With r2SCAN+rVV10, we obtain for NbOBr3 in P-421m a c-axis hole mass mh,c of 0.83 m_e.

With DFT (r2SCAN), we obtain for Ba2PtO3 in Immm a b-axis hole effective mass of 0.82 m_e and a hole effective mass along a of 2.0 m_e.

With r2SCAN+rVV10, we obtain for CdI2-type ZrSe2 an ab-plane hole mass of 1.9 m_e and a c-axis hole mass mh,c of 0.22 m_e.

With r2SCAN+rVV10, we obtain for C6H8Cl2N4S2 in P21/c a b-axis hole effective mass of 1.4 m_e, a valence-band hole effective mass at an angle of 16° to c of 1.5 m_e and an effective mass of holes at 16° to the bc-plane normal of 2.6 m_e.

Calculations on La6Ge3S14 in P3 with DFT (r2SCAN) yield an ab-plane hole mass of 4.4 m_e and a c-axis hole mass mh,c of 1.3 m_e.

With r2SCAN+rVV10, we obtain for CsZnPuTe3 in Cmcm a c-axis hole mass mh,c of 0.22 m_e, a hole effective mass along a of 1.2 m_e and a b-axis hole effective mass of 2.6 m_e.

Calculations on NaICl3 in C2/m with r2SCAN+rVV10 yield a valence-band hole effective mass at an angle of 12° to c of 6.4 m_e, a b-axis hole effective mass of 8.4 m_e and an effective mass of holes at 12° to the bc-plane normal of 8.5 m_e.

Calculations on BaGa4Se7 in Pc with r2SCAN+rVV10 yield a mh at 7° to [100] of 0.41 m_e, a hole effective mass at 7° from the c* axis of 2.6 m_e and a b-axis hole effective mass of 3.5 m_e.

With r2SCAN+rVV10, we obtain for Rb2ThI5Cl in I4mm an ab-plane hole mass of 1.3 m_e and a c-axis hole mass mh,c of 0.79 m_e.

With r2SCAN+rVV10, we obtain for SiTe2 in P21/c a hole mass 2° off [10−1] of 0.34 m_e, a b-axis hole effective mass of 0.67 m_e and a hole mass 2° off [101] of 0.72 m_e.

Calculations on HfZrO4 in I41/a with DFT (r2SCAN) yield an ab-plane hole mass of 3.0 m_e and a c-axis hole mass mh,c of 1.1 m_e.

With r2SCAN+rVV10, we obtain for RbKHgBr4 in P21/m a b-axis hole effective mass of 0.42 m_e, a hole effective mass along [10−1] of 24 m_e and a hole mass 12° off [101] of 37 m_e.

With DFT (r2SCAN), we obtain for LiSr2TcH6 in P-3m1 an ab-plane hole mass of 12 m_e and a c-axis hole mass mh,c of 8.0 m_e.

With DFT (r2SCAN), we obtain for RaPb3F8 in I4/mmm an ab-plane hole mass of 6.2 m_e and a c-axis hole mass mh,c of 5.2 m_e.

Calculations on CrBr2·2H2O in C2/m with r2SCAN+U+rVV10 yield a hole mass 20° off [10−1] of 1.1 m_e, a hole mass 16° off [101] of 2.8 m_e and a b-axis hole effective mass of 15 m_e.

With r2SCAN+rVV10, we obtain for KTbS2 in R-3m an ab-plane hole mass of 0.61 m_e and a c-axis hole mass mh,c of 3.6 m_e.

With DFT (r2SCAN), we obtain for rocksaline MgMoN2 an ab-plane hole mass of 0.34 m_e and a c-axis hole mass mh,c of 1.1 m_e.

With r2SCAN+rVV10, we obtain for K2NiF4-type Cs2CdCl4 an ab-plane hole mass of 1.0 m_e and a c-axis hole mass mh,c of 31 m_e.

Calculations on C11H9F2N3O in P-1 with r2SCAN+rVV10 yield a hole mass 20° off [11−1] of 6.8 m_e and a hole mass 25° off [111] of 17 m_e.

With DFT (r2SCAN), we obtain for BaSr2PbO5 in Immm a b-axis hole effective mass of 0.74 m_e, a c-axis hole mass mh,c of 6.7 m_e and a hole effective mass along a of 15 m_e.

With DFT (r2SCAN), we obtain for FrTmO2 in P63/mmc an ab-plane hole mass of 2.6 m_e and a c-axis hole mass mh,c of 0.58 m_e.

Calculations on Ca2NiTeO6 in P21/c with r2SCAN+U yield a hole effective mass at 5° from the c* axis of 1.7 m_e, a b-axis hole effective mass of 3.4 m_e and a mh at 5° to [100] of 3.9 m_e.

Calculations on Ba2LaTaO6 in P21/c with DFT (r2SCAN) yield a hole effective mass at 10° from the c* axis of 2.6 m_e, a mh at 10° to [100] of 2.8 m_e and a b-axis hole effective mass of 5.1 m_e.

With r2SCAN+U, we obtain for MgCrF5 in P21/c an effective mass of holes at 4° to the bc-plane normal of 7.9 m_e, a b-axis hole effective mass of 9.3 m_e and a valence-band hole effective mass at an angle of 4° to c of 36 m_e.

Calculations on CsLi2SbS4 in I-42m with r2SCAN+rVV10 yield an ab-plane hole mass of 1.7 m_e and a c-axis hole mass mh,c of 5.8 m_e.

With DFT (r2SCAN), we obtain for Ca2ScInO5 in Cmc21 a c-axis hole mass mh,c of 1.1 m_e, a hole effective mass along a of 3.8 m_e and a b-axis hole effective mass of 46 m_e.

Calculations on ordered SrCd0.5Zn0.5OSe in P3m1 with DFT (r2SCAN) yield an ab-plane hole mass of 0.71 m_e and a c-axis hole mass mh,c of 31 m_e.

Calculations on La4PtO7 in C2/m with DFT (r2SCAN) yield a b-axis hole effective mass of 0.68 m_e and a c-axis hole mass mh,c of 4.9 m_e.

With DFT (r2SCAN), we obtain for K2ZnO2 in Ibam a b-axis hole effective mass of 3.1 m_e, a c-axis hole mass mh,c of 6.4 m_e and a hole effective mass along a of 12 m_e.

Calculations on enargite-type Cu3PS4 with DFT (r2SCAN) yield a hole effective mass along a of 0.77 m_e, a b-axis hole effective mass of 1.2 m_e and a c-axis hole mass mh,c of 1.4 m_e.

Calculations on TlBa2NpO6 in C2/m with DFT (r2SCAN) yield a b-axis hole effective mass of 1.7 m_e, a hole effective mass at 5° from the c* axis of 1.8 m_e and a mh at 5° to [100] of 8.7 m_e.

With DFT (r2SCAN), we obtain for Na2UTiN4 in P2/m a mh at 5° to [100] of 0.75 m_e, a b-axis hole effective mass of 0.91 m_e and a hole effective mass at 5° from the c* axis of 4.0 m_e.